Computed values

* solid Sn3(Me)6S3, molecular crystal, space group P21/c, 8 formula units per primitive cell: PBE0-D4//rev-vdW-DF2 (remark: the same calculation in rev-vdW-DF2 missed its lab check on differences between like compounds; melting and decomposition are ignored; this method overstates metal-organics' vapor pressures, on average over tenfold) log10 VP (Pa, 25 °C) -3.0, log10 VP (Pa, 75 °C) -0.1, log10 VP (Pa, 125 °C) 2.0, log10 VP (Pa, 175 °C) 3.6, sublimation point at 1 Torr 401 K
* BNH3F3(s), molecular crystal, space group Pbca, 8 formula units per primitive cell: rev-vdW-DF2 (remark: this method missed its lab check on differences between like compounds; melting and decomposition are ignored; the molecule's bonding changes as it leaves the crystal; this functional's sublimation energies depend on the pseudopotentials) log10 VP (Pa, 25 °C) -5.8, log10 VP (Pa, 175 °C) 0.9, log10 VP (Pa, 225 °C) 2.3, log10 VP (Pa, 275 °C) 3.3, sublimation point at 1 Torr 493 K
* solid Ti(C18H15As)2Cl4 (C18H15As has SMILES c1ccc([As](c2ccccc2)c2ccccc2)cc1), molecular crystal, space group P-1, 1 formula unit per primitive cell, an ordered model of a disordered crystal: rev-vdW-DF2 (remark: this method missed its lab check on differences between like compounds; melting and decomposition are ignored; this method overstates metal-organics' vapor pressures, on average over tenfold; a very soft mode may overstate the entropy and pressure; this functional's sublimation energies depend on the pseudopotentials) log10 VP (Pa, 25 °C) -19.8, log10 VP (Pa, 300 °C) 0.8, log10 VP (Pa, 350 °C) 2.5, log10 VP (Pa, 400 °C) 4.0, sublimation point at 1 Torr 611 K